According to PW6B95-D3(BJ)//ωB97X-D3(BJ), the product complex of the gas-phase ligand exchange Co(Me-amd)2 + SiH2Cl2 → Co(Me-amd)Cl + SiH2ClN(C(CH3)(NCH3))(CH3) (quartet; Me-amd: N,N'-dimethylacetamidinate) (remark: not checked against measurements) has an enthalpy at 298 K relative to the separated reactants of -102.9 kJ/mol.
At the PW6B95-D3(BJ)//ωB97X-D3(BJ) level, the bound reactant pair Ir(acac)(CO)/H$_{2}$S ahead of the gas-phase oxidative addition to IrH(acac)(SH)(CO) (singlet; acac: acetylacetonate) (remark: not checked against measurements) shows an enthalpy at 298 K relative to the separated reactants of -176.3 kJ/mol.
At the r2SCAN-D4//ωB97X-D3(BJ) level, the reactant complex of the gas-phase abstraction Rh(C2H4)2(acac) + NH2 → Rh(CH3C(O)CHC(CH2)O)(C2H4)2 + NH3 (doublet; acac: acetylacetonate) (remark: not checked against measurements) shows an enthalpy at 298 K relative to the separated reactants of -62.7 kJ/mol.
According to ωB97M-V//ωB97X-D3(BJ), the reactant complex of the gas-phase oxidative addition Rh(EtCp)(CO) + HBr → RhH(EtCp)Br(CO) (singlet spin state) (remark: not checked against measurements) has an enthalpy at 298 K relative to the separated reactants of -73.1 kJ/mol.
According to PW6B95-D3(BJ)//ωB97X-D3(BJ), the post-reaction complex of the ligand exchange MoO$_{2}$I$_{2}$ + TiCl$_{4}$ → MoO$_{2}$ClI + TiCl$_{3}$I in the gas phase (singlet spin state) (remark: not checked against measurements) has an enthalpy at 298 K relative to the separated reactants of -9.9 kJ/mol.
At the ωB97M-V//ωB97X-D3(BJ) level, the product complex of the gas-phase silylation IrCl3 + SiHCl3 → Ir(SiCl3)Cl2 + HCl (triplet) (remark: not checked against measurements; strong spin-orbit coupling is left out) shows an enthalpy at 298 K relative to the separated reactants of -116.3 kJ/mol.
According to PW6B95-D3(BJ)//ωB97X-D3(BJ), an intermediate of the gas-phase ligand exchange Nb(CH3O)5 + SiH3N(CH3)2 → Nb(N(CH3)2)(CH3O)4 + SiH3OCH3 (total spin 0, having both the existing and the new bonds) (remark: not checked against measurements) has an enthalpy at 298 K relative to the separated reactants of -59.3 kJ/mol.
According to r2SCAN-D4//ωB97X-D3(BJ), the pre-reaction complex of the gas-phase protolysis HfF$_{4}$ + CH$_{3}$SH → Hf(CH$_{3}$S)F$_{3}$ + HF (singlet spin state) (remark: not checked against measurements) has an enthalpy at 298 K relative to the separated reactants of -60.2 kJ/mol.